* Al<sub>2</sub>GeO [I-42d]: DFT (PBEsol) lowest optical phonon at the zone centre (negative if imaginary) 62.51 cm⁻¹
* RuRh [Pmmn]: r2SCAN+SOC density of states within about 0.2 eV of the Fermi level 1.010 states/eV per atom, mean Fermi velocity 4.977 10⁵ m/s